1. NdSb(100)/Lu(0001) interface: r²SCAN+rVV10 interface separation energy 1.86 J m⁻², shortest film–substrate distance 2.98 Å, contact potential difference Φ(NdSb) − Φ(Lu) 0.371 eV
2. tetragonal HfO2(100)/Zn2SnO4(010) [spinel (110)] junction, lattice match 3: r²SCAN+rVV10 with HSE06 band edges barrier height for holes going from HfO2 to Zn2SnO4 -1.19 eV, barrier height for electrons going from Zn2SnO4 to HfO2 2.30 eV
3. InGaO3(0001)/TiO2(110) (P42/mnm) interface: r²SCAN+rVV10 interface separation energy 0.513 J m⁻², shortest film–substrate distance 1.88 Å, potential step due to the interface dipole -0.267 eV
4. LuNiSb(100)/Ge(100) junction: r²SCAN+rVV10 with HSE06 band edges barrier height for holes going from LuNiSb to Ge -0.0606 eV, barrier height for electrons going from Ge to LuNiSb -0.388 eV
5. rhombohedral InSe(0001)/Bi2O2Te(101) junction: r²SCAN+rVV10 with HSE06 band edges barrier height for holes going from InSe to Bi2O2Te -1.31 eV, barrier height for electrons going from Bi2O2Te to InSe -0.384 eV
6. rhombohedral LaAlO3(11-20)/trigonal SiO2(10-10) interface, lattice match 2: r²SCAN+rVV10 shortest film–substrate distance 1.60 Å
7. ScSb(100)/BaMoO4(001) interface, lattice match 2: r²SCAN+rVV10 with HSE06 band edges (remark: this method failed a lab check: a barrier's change between two metals on one substrate) electron Schottky barrier 0.797 eV, hole Schottky barrier 4.73 eV
8. Bi2S3(100)/Bi2In4S9(001) interface: r²SCAN+rVV10 interface separation energy 0.609 J m⁻², shortest film–substrate distance 2.71 Å, potential step due to the interface dipole -0.199 eV
9. PbFI on phosphorene: HSE06 with r²SCAN's spin-orbit shift computed band gap Eg of phosphorene 1.55 eV, computed band gap Eg of PbFI 2.77 eV
10. LaRh(010)/cubic CdS(100) interface, lattice match 2: r²SCAN+rVV10 shortest film–substrate distance 2.40 Å, potential step due to the interface dipole -2.69 eV
11. WTe2/Mo0.25W0.75S2 bilayer: r²SCAN+rVV10 with HSE06 band edges (remark: this method failed a lab check: barrier for holes) barrier height for holes going from Mo0.25W0.75S2 to WTe2 -1.19 eV
12. BeTe(100)/BaSiO3(001) junction: r²SCAN+rVV10 with HSE06 band edges barrier height for holes going from BeTe to BaSiO3 4.05 eV, barrier height for electrons going from BaSiO3 to BeTe -0.0269 eV
13. GeNbTe6 in C2/m: DFT (r2SCAN) net magnetization 0.00 Bohr magnetons per atom
14. BaO(100)/Si(100) junction, lattice match 2: r²SCAN+rVV10 with HSE06 band edges barrier height for holes going from BaO to Si -1.40 eV, barrier height for electrons going from Si to BaO 0.712 eV
15. RbI(100)/tetragonal HfO2(100) junction, lattice match 2: r²SCAN+rVV10 with HSE06 band edges barrier height for holes going from RbI to HfO2 0.903 eV, barrier height for electrons going from HfO2 to RbI -0.796 eV
16. Na(100)/GaP(110) interface: r²SCAN+rVV10 shortest film–substrate distance 2.66 Å, potential step due to the interface dipole -2.36 eV
17. hexagonal Co(0001)/hexagonal CdS(0001)B interface, lattice match 2: r²SCAN+rVV10 shortest film–substrate distance 2.25 Å, potential step due to the interface dipole -0.0840 eV
18. Mo(110) on N-ended Ta2N(−12−11) (ε-Fe2N structure): r²SCAN+rVV10 work of interfacial separation per unit area 4.27 J m⁻², work of adhesion (limited to the metal's work of cohesion) 4.27 J m⁻², equilibrium contact angle 74.5 degrees, interlayer distance at the interface 1.48 Å
19. Sb2Te3/In2Se3-down bilayer: HSE06 with r²SCAN's spin-orbit shift computed band gap Eg of In2Se3-down 1.50 eV, computed band gap Eg of Sb2Te3 0.718 eV
20. Sc3InN(100)/GeAsSe(001) interface: r²SCAN+rVV10 (remark: this method failed a lab check: work of separation) interface separation energy 2.31 J m⁻²
21. SbTe2 in P-3m1, partner: MgO(001), face: (0 0 1): DFT (r2SCAN) (remark: relaxed again to a c axis 7% longer than its try's) work of adhesion to the (001) face of MgO calculated with the r²SCAN meta-GGA 0.11 J m⁻², interface energy with MgO(001) (r2SCAN) 1.04 J m⁻²
22. PdSe2 on HfS2: r²SCAN+rVV10 with HSE06 band edges (remark: this method failed a lab check: barrier for holes) barrier height for holes going from HfS2 to PdSe2 -0.839 eV
23. SrBiO3(10-1)/ZnTe(110) junction: r²SCAN+rVV10 with HSE06 band edges barrier height for holes going from SrBiO3 to ZnTe -0.275 eV, barrier height for electrons going from ZnTe to SrBiO3 -1.22 eV
24. NbAs(101)/MnPS3(001) interface: r²SCAN+rVV10 (remark: this method failed a lab check: work of separation) interface separation energy 0.441 J m⁻²
25. Mg(0001)/MgB9N(0001) interface: r²SCAN+rVV10 shortest film–substrate distance 2.39 Å, potential step due to the interface dipole -0.365 eV
26. TiGe2–GaAs(001) interface: r²SCAN with HSE06 band edges (remark: this method failed a lab check: a barrier's change between two contacts on one III–V crystal; this method failed a lab check: a barrier's change between two nitrides or other such compounds on Si or Ge) electron Schottky barrier 0.474 eV, hole Schottky barrier 0.751 eV
27. Fm-3m PbS(100) on Fm-3m CrN(100): r²SCAN+rVV10 with HSE06 band edges barrier height for holes going from PbS to CrN -0.0226 eV, barrier height for electrons going from CrN to PbS -1.20 eV
28. CuInTe2(103)/Si(100) junction, lattice match 2: r²SCAN+rVV10 with HSE06 band edges barrier height for holes going from CuInTe2 to Si 0.208 eV, barrier height for electrons going from Si to CuInTe2 -0.0768 eV
29. Rh(111) on a Zr-terminated CaZrO3(010) (orthorhombic perovskite structure) substrate: r²SCAN+rVV10 interlayer distance at the interface 2.05 Å
30. CoSi(110)/cubic CdSe(110) interface: r²SCAN+rVV10 shortest film–substrate distance 2.27 Å, potential step due to the interface dipole 0.612 eV
31. P63/mmc Zr(0001) on I41/amd YSi2(001): r²SCAN+rVV10 interface separation energy 3.50 J m⁻², shortest film–substrate distance 2.61 Å, contact potential difference Φ(Zr) − Φ(YSi2) -0.185 eV
32. P-6m2 TaN(10-10) on Fdd2 PtF4(100): r²SCAN+rVV10 with HSE06 band edges (remark: this method failed a lab check: a barrier's change between two metals on one substrate) electron Schottky barrier 1.08 eV, hole Schottky barrier 2.22 eV